At the SCAN level, tetragonal MgCdO$_2$ (No. 122) (remark: doubtful: it includes the strain energy of another functional's geometry) shows an E$_{form}$ of -2.06 eV per atom.

At the MS0 level, TiFe2In (P4/mmm) (remark: doubtful) shows an E$_{form}$ of -0.15 eV per atom.

According to r²SCAN+rVV10, trigonal Zr$_2$HfSe$_3$Te$_3$ (No. 156) has an E$_{form}$ of -1.29 eV per atom.

According to PET-OMAD-S (machine-learned potential), tetragonal HfNa$_2$BaSe$_4$ (No. 121) has an E$_{form}$ of -1.36 eV per atom.

According to DFT-LDA, PtCu (Pmmn) (remark: doubtful: it includes the strain energy of another functional's geometry) has an E$_{form}$ of -0.06 eV per atom.

At the DFT (PBEsol) level, MoW3NiSi7 (Pmm2) shows an E$_{form}$ of 0.07 eV per atom.

At the DFT-LDA level, Fe11Si5 (Pm-3m) (remark: doubtful: it includes the strain energy of another functional's geometry) shows an E$_{form}$ of -0.49 eV per atom.

At the r2SCAN meta-GGA level, RbBrF2 (R-3m) shows an E$_{form}$ of -1.93 eV per atom.

At the rVV10 level, CsRhS2 (R-3m) (remark: doubtful: it includes the strain energy of another functional's geometry) shows an E$_{form}$ of -0.85 eV per atom.

At the r2SCAN meta-GGA level, CuAlF4 (P-43m) shows an E$_{form}$ of -2.75 eV per atom.

At the r²SCAN+rVV10 level, NbAlCo (P63/mmc) shows an E$_{form}$ of -0.28 eV per atom.

At the MACE-MPA-0 (machine-learned potential) level, monoclinic yttrium disulfide (YS$_2$) (No. 12) shows an E$_{form}$ of -1.72 eV per atom.

At the DFT-LDA level, SnSe (F-43m) shows an E$_{form}$ of -0.07 eV per atom. Measurements on SnSe (Pnma) find a formation enthalpy of -94.1 kJ/mol (298 K).

At the r2SCAN meta-GGA level, orthorhombic Sn$_3$Ag$_2$Pd$_2$ (No. 38) (remark: doubtful: it includes the strain energy of another functional's geometry) shows an E$_{form}$ of -0.06 eV per atom.

According to SevenNet-0 (machine-learned potential), CuMg5 (P4/mmm) has an E$_{form}$ of -0.02 eV per atom.

At the r2SCAN meta-GGA level, rhombohedral CaSr$_2$AsPO$_8$ (No. 160) shows an E$_{form}$ of -2.85 eV per atom.

According to DFT (PBEsol), Ta3Fe5 (R32) has an E$_{form}$ of -0.10 eV per atom.

At the HSE06 hybrid DFT level, stannite-type ZnCu$_2$GeTe$_4$ (remark: doubtful: it includes the strain energy of another functional's geometry) shows an E$_{form}$ of -0.30 eV per atom.

According to DFT (PBEsol), orthorhombic FeLu$_3$O$_6$ (No. 36) has an E$_{form}$ of -3.04 eV per atom.

At the DFT (PBEsol) level, InAs2Al2P5 (C2221) shows an E$_{form}$ of -0.10 eV per atom.

According to HSE06 hybrid DFT, monoclinic InCu$_5$F$_8$ (No. 12) has an E$_{form}$ of -1.55 eV per atom.

According to PET-OMat-S (machine-learned potential), orthorhombic CoTaSi (No. 62) has an E$_{form}$ of -0.71 eV per atom.

According to DFT (PBEsol), rhombohedral Sc$_4$CdSb$_4$Se (No. 160) has an E$_{form}$ of -0.43 eV per atom.

At the MS-PBEl level, tetragonal LuSbO$_4$ (No. 141) shows an E$_{form}$ of -2.14 eV per atom.